crystal & space group & system & functional & remark & result \\
\hline
InGaZnO4 & P2/m & Li on Zn's site next to a vacancy of O, Ga and Zn ordered in rows, charge 0, spin 1/2, on the O site with 3 In and 1 Zn at a mean 2.12 Å, about Cs symmetry, nucleus: Li with 4 O at 1.91 to 2.00 Å, part of the defect, 3.93 Å from the atom with the most spin & HSE & this charge is never the stable one & a$_{iso}$(⁷Li) 0.37 MHz; anisotropic ⁷Li hyperfine constant b (A∥ = a + 2b) 0.76 MHz; ⁷Li quadrupolar coupling constant C$_Q$ -0.15 MHz; net unpaired spin inside the atomic Voronoi polyhedron 0.043 electrons \\
amorphous SiO$_2$ surface bearing 4.1 OH groups per nm² & - & reaction O-H* + ZnEt2 → O-ZnEt* + C2H6 (ZnEt2 = diethylzinc) at a full inhibitor layer of (dimethylamino)trimethylsilane (bound by SiMe3(NMe2) + H* → SiC3H9* + C2H7N; 2.8 per nm²), 1.45 nm² periodic slab, gas held at 10 Pa & transition-state theory on optB88-vdW//r²SCAN+rVV10 & not checked against measurements; one patch of a glass that a learned potential made; the slab has a lower form; with estimated vibrations & Arrhenius E$_a$ of the reaction from the adsorbed state at 250 °C 1.07 eV; log10(k/s⁻¹) from the adsorbed state at 250 °C 0.9; log10 of the back-reaction rate constant in s⁻¹ at 250 °C -5.7; log10 of the rate coefficient for desorption of the gaseous product in s⁻¹ at 250 °C 12.1; decadic logarithm of the reaction probability per incident molecule at 250 °C -10.4 \\